B at the Σ19 (116)[1-10] symmetric tilt grain boundary in bcc Mo, one solute atom per 0.61 nm² by r²SCAN (remark: not checked against measurements) → free surface segregation energy E_seg (bulk Mo interstitial reference, most stable site on either fracture surface, exothermic negative) -3.08 eV
B at the Mo/TaN coincidence phase boundary, (110) plane of Mo against the N-terminated (0001) plane of WC-type TaN, one solute atom per 1.05 nm², matched at 15:14 surface cells, rotated by 0.4°, TaN strained by 1.4% and -0.7% by r²SCAN (remark: not checked against measurements; an idealized interface, with no sites tried inside the TaN; the fracture surfaces are metastable) → bulk-to-free-surface segregation energy of an interstitial solute in molybdenum, onto the Mo fracture surface (negative ⇒ segregation favoured) -2.75 eV
O at the Mo(110)/β-Si3N4(0001) coincidence interface, one solute atom per 1.05 nm², matched at 15:2 surface cells, rotated by 19.5°, Si3N4 strained by 3.6% and 1.5% by r²SCAN (remark: not checked against measurements; an idealized interface, with no sites tried inside the Si3N4; the fracture surfaces are metastable) → bulk-to-free-surface segregation energy of an interstitial solute in molybdenum, onto the Mo fracture surface (negative ⇒ segregation favoured) -4.16 eV
C at the Mo/TiN coincidence phase boundary, (110) plane of Mo against the Ti-terminated (111) plane of TiN, one solute atom per 0.98 nm², matched at 14:13 surface cells, rotated by 0.8°, TiN strained by 0.2% and -2.7% by r²SCAN (remark: not checked against measurements; an idealized interface, with no sites tried inside the TiN) → free surface segregation energy, bulk Mo interstitial site → TiN fracture surface (negative when surface-bound) -1.49 eV
boron at the coincidence-lattice interface between the (110) face of Mo and the (0001) face of Ru, one solute atom per 1.05 nm², matched at 15:16 surface cells, rotated by 24.7°, Ru strained by 3% and 0.9% by r²SCAN (remark: not checked against measurements; an idealized interface, with no sites tried inside the Ru) → free-surface segregation energy from an interstitial site in bulk Mo (negative if bound) (solute on the Ru fracture surface) -2.10 eV
O at the Mo/α-Al2O3 coincidence phase boundary, (110) plane of Mo against the Al-terminated (0001) plane of α-Al2O3, one solute atom per 0.77 nm², matched at 11:4 surface cells, rotated by 7.1°, Al2O3 strained by 2.4% and -3.9% by r²SCAN (remark: not checked against measurements; an idealized interface, with no sites tried inside the Al2O3; the cell's two interfaces act on each other across the thin layer) → bulk-to-free-surface segregation energy of an interstitial solute in molybdenum, onto the Mo fracture surface (negative ⇒ segregation favoured) -3.67 eV